harmonic transition-state theory on r2SCAN+rVV10//rev-vdW-DF2 predicts that the reaction Ir(acac)(CO)2* → Ir(CH3C(O)CC(CH3)O)(CO)2* + H* on Ir(211) precovered with 7.7 NH per nm² (1.82 nm² cell, acac: acetylacetonate) (remark: the same calculation in rev-vdW-DF2 missed its lab check on clean surfaces' barriers; the barrier may be far too high, as the path may not begin at the reactant's lowest pose; may be too fast, as any rise to the separated fragments isn't counted) has a log10 of the unblocked reaction probability per gas-surface encounter at 300 °C (no blocking by the layer) of 0.0.
LAK on r2SCAN geometries predicts that an O atom (bonded to 1 In and 2 Ga; 2.84 Å from the defect) at an O vacancy holding two H (charge 0; as two H on metals; the missing O was bonded to 1 In, 1 Ga and 1 Zn; nearest metals Zn at 1.8 Å, Ga at 2.1 Å, In at 2.6 Å, Ga at 3.1 Å and Ga at 3.2 Å) in non-crystalline In–Ga–Zn oxide with [In]:[Ga]:[Zn] = 1:2:1 (remark: such values missed their lab check; a learned potential made the glass) has a C_Q (e²qQ/h) of ¹⁷O of 5.11 MHz.
r2SCAN predicts that an O atom (bonded to 1 In and 2 Ga at 1.85 to 2.14 Å) in amorphous In-Ga-Zn oxide (In:Ga:Zn = 1:4:1) (defect-free, quenched sample 6) (remark: such values missed their lab check; a learned potential made the glass) has a C_Q (e²qQ/h) of ¹⁷O of 5.16 MHz and a quadrupole asymmetry parameter η of 0.31.
rev-vdW-DF2 predicts that chd adsorbed on Pt(111) (chd: 1,3-cyclohexadiene) (remark: this method missed its lab check on binding energies) has a free energy of adsorption with harmonic vibrational contributions at 200 °C and 10 Pa of -1.00 eV, a free energy of adsorption with harmonic vibrational contributions at 300 °C and 10 Pa of -0.71 eV and a free energy of adsorption with harmonic vibrational contributions at 400 °C and 10 Pa of -0.41 eV.
r2SCAN gives decohesion at a (111) layer of interstitial carbon atoms in CoSi2 in Fm-3m, No. 225 (fluorite lattice, C sheet at 2.05 per nm² = 1 per 4 2D primitive cells, neutral cell, interplanar spacing at the cut 1.53 Å, Si termination on both cleaved faces, with C sitting on the surface after cleaving and relaxation) a QTAIM atomic charge q(C) of -1.71 e, a minimum C-Co distance of 1.786 angstrom and a C height above the topmost host atom of -0.89 angstrom.
r2SCAN predicts that interstitial O near the interface of Al2O3 on GaN(0001) (2.2 Å into the GaN from interface 1, the Ga face, (0001), of GaN against Al2O3, bonded to 4 Ga at charge +2, bonded to 3 Ga at charge -2, Fermi level at the VBM of GaN, against O2 molecules) (remark: one site in one model; includes a wider rearrangement of the stack; the defect moves or rebonds away from this site; its depth differs with its charge; not checked against measurements) has an E^f (q = +1) of -0.16 eV.
r2SCAN+rVV10 predicts that an O atom (in C8H18HfO2; bonded to C and Hf, and to Hf of the surface) of the adsorbed product of the step O-H* + O-Hf(OtBu)3* → (O)2Hf(OtBu)2* + tBuOH (earlier: Hf(OtBu)4 binds at O-H and loses OtBu as tBuOH) on hydroxylated (-111) face of monoclinic-phase HfO2 bearing 2.3 terminal and 2.3 bridging OH groups per square nanometer (0.76 nm⁻² coverage) (remark: the product may have lower forms) has an O-C bond distance of 1.46 angstrom, an O-Hf bond distance of 2.12 angstrom, an O(adsorbate)-Hf(surface) bond distance of 2.26 angstrom and a height along the surface normal, measured from the adsorbate-free slab's topmost heavy atom of 0.5 angstrom.
r2SCAN+rVV10 predicts that Pca2₁ ZrO2 with Ba on 6.25% and Nb on 12.5% of the cation sites (no applied stress, one SQS realization with cell contents Zr26Nb4Ba2O64) (remark: not checked against measurements) has a tr(ε_∞)/3 of 5.24.
r2SCAN+rVV10 predicts that tetragonal (P42/nmc) HfO2 with Sr on 6.25% of the cation sites and W on 6.25% of the cation sites (stress-free, one quasi-random Hf28Sr2W2O64 cell) (remark: the tetragonal cell is distorted, and is tetragonal only on average) has a mean Z* of Sr of 2.61 e, a mean Z* of Hf of 5.26 e, a mean Z* of W of 6.22 e and a mean Z* of O of -2.58 e.
r2SCAN+rVV10//rev-vdW-DF2 predicts that the reaction SiH3Cl* → SiH2Cl* + H* on Si-terminated tetragonal MoSi2(112) precovered with 6.5 Br per nm² (1.24 nm² cell) (remark: the same calculation in rev-vdW-DF2 missed its lab check on clean surfaces' barriers; the layer has a lower arrangement that the search missed; the barrier may be too high, as the path starts above the reactants' lowest state; the surface itself rearranges; the layer rearranges into a higher form than its reference, and a lower one may exist) has an apparent activation barrier, referenced to the gas-phase reactant of 0.54 eV.
rev-vdW-DF2 gives CH2CHCC on (131)-oriented C54 TiSi2 with a mixed Si/Ti terminating layer (crystal axes chosen so that a < b < c) a q_ads (Bader) of -2.28 e, an adsorption-induced work function change at a coverage of one adsorbate per 1.11 nm² of 0.09 eV and a wavenumber of the stiffest harmonic adsorbate mode of 3135 cm⁻¹.
HSE06//r2SCAN+rVV10 predicts that TiO2-ended tetragonal SrTiO3(001) after HCl adsorption at 14.9 per nm² on the bare surface (1.21 nm² surface cell) (remark: a rebuilt layer, which a real surface needn't reach) has a highest occupied state of the slab's upper half relative to the vacuum level of -8.72 eV and a lowest unoccupied eigenvalue of the upper half of the slab, aligned to the vacuum level of -5.29 eV.
DLPNO-CCSD(T)/CBS//B3LYP-D4 plus ωB97M-V/SMD solvation gives the aqueous Si(OH)F2-OSiH3 + HF reaction (Si–O cleavage, SiO2 cluster model) (1 further explicit water, etchant at 1 mol/L, associative path) (remark: this method missed its lab check) a ΔG_RC relative to isolated reactants (T = 25 °C) of 24.2 kJ mol⁻¹, a Gibbs free energy of the first transition state (Si-F bond formation and H transfer) relative to the separated reactants at 25 °C of 51.5 kJ mol⁻¹, a G(first intermediate, adduct) − G(separated reactants) at 25 °C of 48.0 kJ mol⁻¹, a G_rel of the 2nd TS (H transfer, 25 °C, reference: reactants at infinite separation) of 51.2 kJ mol⁻¹, a Gibbs energy ΔG of the 2nd intermediate (addition complex) relative to the infinitely separated reactants at 25 °C of 15.8 kJ mol⁻¹ and a ΔG(TS3, 2 H transfers) vs. separated reactants at 25 °C of 58.9 kJ mol⁻¹.
HSE06 ΔSCF on r2SCAN+rVV10 geometries predicts that a surface Zr atom (bonded to 6 O, and to O of the adsorbate; 1.4 Å below the adsorbate-free surface's top heavy atom) beside reacted SiMe3(OMe) (split into C3H9Si (on O) and CH3O (on Zr)) on bare monoclinic ZrO2(-111) (coverage 0.75 per nm²) (remark: its lab check passed, but had no case like this; other products may be lower; less sure for a transition metal in a compound) has a binding energy offset of the zirconium 3d5/2 photoemission peak from the substrate's own peak of 0.02 eV.
LAK on r2SCAN geometries predicts that an O atom (bonded to 3 Ga; 3.90 Å from the defect) at interstitial H (charge +1; as a hydroxyl; nearest metals Ga at 2.5 Å, Ga at 2.6 Å, In at 2.7 Å, Ga at 3.2 Å and Ga at 3.4 Å) in amorphous In-Ga oxide (In:Ga = 1:5) (remark: such values missed their lab check; a learned potential made the glass; includes a lasting rearrangement of the glass) has a C_Q (e²qQ/h) of ¹⁷O of 3.54 MHz.
r2SCAN+rVV10//rev-vdW-DF2 predicts that the reaction Ta(CH3NCH2)(N(CH3)2)4* → Ta(N(CH3)2)4* + CH3NCH2* on N-terminated ε-TaN(10-11) (remark: the same calculation in rev-vdW-DF2 missed its lab check) has an activation barrier relative to the adsorbed reactant of 0.27 eV.